First-principles data

When Zr2FeSi3 (P63/mmc) is calculated with r2SCAN, the density of states within about 0.4 eV of the Fermi level is 0.631 states/eV per atom, the shear modulus (Hill average) is 109.0 GPa, the Young's modulus (Hill average) is 271.2 GPa, the elastic constant C11 is 297.2 GPa, the elastic constant C12 is 103.1 GPa and the elastic constant C13 is 106.0 GPa. We ran PBEsol on Ir2Ta (Pnma) and found that its density of states within about 0.4 eV of the Fermi level is 0.555 states/eV per atom, its shear modulus (Hill average) is 161.6 GPa, its Young's modulus (Hill average) is 416.0 GPa, its Poisson's ratio (Hill average) is 0.287, its longitudinal speed of sound in a polycrystal is 5.106 km/s and its transverse speed of sound in a polycrystal is 2.792 km/s. We ran PBEsol on AuNiPd$_{6}$ (P4/mmm) (no spin) and found that its density of states within about 0.4 eV of the Fermi level is 1.762 states/eV per atom and its energy relative to the ferromagnetic start is 79.11 meV per Ni atom. When VWTa$_{2}$Se$_{8}$ (P3m1) (on the lattice of Ta2WVS8) is calculated with rev-vdW-DF2 (remark: doubtful), the density of states within about 0.4 eV of the Fermi level is 0.531 states/eV per atom and the spin polarisation near the Fermi level is -4.32 %.